First-principles data

DFT-PBEsol run on Co4 Ga1 Ru3 [P4/mmm, No. 123], in the Fe3Co4Ga lattice finished: DOS within ~0.2 eV of E_F = 1.405 states/eV per atom, spin polarization near the Fermi level = -28.17 %, largest local spin magnetic moment μ_spin = 1.268 Bohr magnetons, E_MCA (positive: easy axis, negative: easy plane) = 0.019 meV/atom, magnetocrystalline anisotropy energy density (positive for an easy axis) = 0.272 MJ/m³, M_orb for the most magnetic atomic species = 0.058 Bohr magnetons
PET-OMat-S (machine-learned potential) run on Fe2 Mg4 Nb1 Rh8 Zr1 [I4/mmm, No. 139] finished: lowest optical-branch frequency at the BZ center (negative for an imaginary mode) = 111.7 1/cm